{"formula": "NiCuAl4", "sg": "C2/m", "xc": "r2SCAN", "average nearest-neighbor distance at the 10-coordinate Ni site [angstrom]": 2.641}
{"formula": "Ca4NiPd3Zn2", "sg": "C2, no. 5", "xc": "r2SCAN", "average nearest-neighbor distance at the 10-coordinate Ni site [angstrom]": 2.871}